DFT results

DFT-r2SCAN predicts that RhPdAgSn (F-43m, #216) has a mean Bader effective charge QB of Rh of -0.43 e, a mean Bader effective charge QB of Pd of -0.35 e, a mean Bader effective charge QB of Ag of 0.06 e and a mean Bader effective charge QB of Sn of 0.72 e.